Within rev-vdW-DF2, the reaction HfHCpCl* → HfH(Cp)* + Cl* on Hf/N-terminated HfN(100) is found to have a breaking Hf-Cl bond distance at the TS of 3.37 Å, a transition-state imaginary-mode wavenumber with immobile slab atoms, sign dropped of 73 1/cm, a net QTAIM charge on the adsorbate in the transition state of -0.73 e and a ZPE difference between transition state and initial state of -0.03 eV. Within rev-vdW-DF2, an adatom of Cl on free-standing monolayer ZrNCl (β) (remark: such values missed their lab check) is found to have a (0/-) thermodynamic transition level above the valence band edge of 1.61 eV, a (0/-) thermodynamic transition level below the conduction band edge of 0.30 eV and an ε(0/-1) − E_vac of -5.26 eV. Within ωB97M-V/SMD//B3LYP-D4, the aqueous oxidation of the Si-Si bond of Si(OH)3-SiH(SiH3)2 (a cluster model of silicon) by HO2⁻ (3 further explicit waters, etchant at 1 mol/L, multistep oxidation) (remark: this method missed its lab check) is found to have a gas-phase electronic contribution to the activation free energy at 25 °C of -0.5 kJ/mol, a solvation part of ΔG_act (continuum model, T = 25 °C) of 31.3 kJ/mol, a zero-point energy contribution to the Gibbs free energy of activation at 25 °C of -1.4 kJ/mol, a thermal enthalpy term in the activation free energy at 25 °C of -3.0 kJ/mol and a −TΔS contribution to ΔG‡ at 25 °C of 8.9 kJ/mol. gaseous GaMe2(dmp) (name: (3-dimethylaminopropyl)dimethylgallium) was studied in binary-encounter-Bethe (BEB) theory on G0W0 levels//ωB97X-D3(BJ) (remark: not checked against measurements), where its energy of the electron-impact ionisation cross-section maximum equals 73 eV. As on O's site in rhombohedral YOF in R-3m was studied in G0W0@r2SCAN + r2SCAN relaxation energies (remark: the host's gap may be too narrow; not converged with the cell's size; not checked against measurements), where its (3+/+) thermodynamic transition level above the valence band edge equals 3.46 eV. SiH₄* → SiH₃* + H* on Co/Si-terminated CoSi(100) with 1.3 iPr-amd per nm² (1.56 nm² cell, iPr-amd: N,N'-diisopropylacetamidinate) was studied in harmonic transition-state theory on r2SCAN+rVV10//rev-vdW-DF2 (remark: the same calculation in rev-vdW-DF2 missed its lab check on clean surfaces' barriers; the saddle has no imaginary mode on a rigid slab; the saddle is mainly another motion than the bond's breaking; the slab's lower magnetic state isn't used), where its base-10 logarithm of the per-site reverse rate constant in s⁻¹ at 300 °C and unit coverages equals 7.2 and its log10 of the reactive uptake coefficient at 300 °C, excluding site blocking by the layer equals 0.0. In on Ga's site next to a vacancy of Ga in β-Ga2O3 in C2/m (charge -2, spin 1/2, on the Ga site with 4 O at a mean 1.84 Å and the Ga site with 6 O at a mean 2.00 Å, about Cs symmetry, nucleus: Ga with 4 O at 1.83 to 1.87 Å, 4.29 Å from the atom with the most spin) was studied in PBEsol on HSE06 geometries, where its ⁶⁹Ga nuclear quadrupole coupling eQV_zz/h equals 13.7 MHz and its spin density integrated over the atom's Voronoi cell equals 0.000 electrons. Mnᵢ in rhodium silicide (RhSi) in Pnma, #62 was studied in RPBE on r2SCAN geometries, where its atomic magnetic moment of manganese equals 2.15 Bohr magnetons. A Zn atom (bonded to 4 O; 3.82 Å from the defect) at an O vacancy holding one H (charge -1; as H on metal; the missing O was bonded to 1 Ga and 3 Zn; nearest metals Zn at 1.8 Å, Zn at 1.9 Å, Ga at 2.3 Å, Zn at 2.4 Å and Zn at 3.3 Å) in amorphous Ga-Zn-O with Ga:Zn = 1:2 was studied in LAK on r2SCAN geometries (remark: such values missed their lab check; a learned potential made the glass; metals trap two of the electrons, and in HSE06 such forms are almost never as stable as charge +1; includes a lasting rearrangement of the glass), where its ⁶⁷Zn quadrupole coupling C_Q (eQV_zz/h) equals 25.6 MHz. An O atom (bonded to 2 In, 1 Ga and 1 Zn; 3.46 Å from the defect) at an O vacancy (charge 0; the missing O was bonded to 1 In, 1 Ga and 1 Zn; nearest metals Ga at 1.7 Å, Zn at 1.7 Å, In at 2.9 Å, Ga at 3.1 Å and Ga at 3.2 Å) in non-crystalline In–Ga–Zn oxide with [In]:[Ga]:[Zn] = 1:2:1 was studied in HSE06 on r2SCAN geometries (remark: such values missed their lab check; a learned potential made the glass; includes a lasting rearrangement of the glass), where its ¹⁷O NMR quadrupolar coupling parameter C_Q equals 5.13 MHz. The etch step (*N)2(*NH)Si(OCH3) + HCl(g) → (*N)2(*NH)SiCl + CH3OH(g) (HCl replacing OCH3) on (0001) surface of β-Si₃N₄ terminated by NH₂ (6.0 nm⁻²) and NH (6.0 nm⁻²) (1.50 nm² slab model) was studied in transition-state theory on HSE06-D3(BJ)//r2SCAN+rVV10 (remark: r2SCAN+rVV10 missed its lab check on barriers; a higher saddle may lie on the way; a proton is already shared or passed in the adsorbed state; the saddle may be that of another motion), where its log10 of the forward rate constant (s⁻¹) at 25 °C, starting from the adsorbed reactant equals -27.0, its log10 of the forward rate constant (s⁻¹) at 250 °C, starting from the adsorbed reactant equals -9.5 and its log10 of the forward rate constant (s⁻¹) at 600 °C, starting from the adsorbed reactant equals -0.2. Within DFT-HSE06, a vacancy of O next to a vacancy of O in ZrSiO4 in I41/amd (charge +1, spin 1/2, about C2v symmetry, nucleus: Zr with 7 O at 2.05 to 2.25 Å, 3.7 Å from the atom with the most spin, mean of 2 alike) is found to have a spin density integrated over the atom's Voronoi cell of 0.105 electrons, a PAW-sphere s spin population of the atom of 0.007 electrons, a p-projected spin magnetization within the atom's PAW sphere of 0.003 electrons and an integrated d spin density inside the atomic PAW sphere of 0.041 electrons.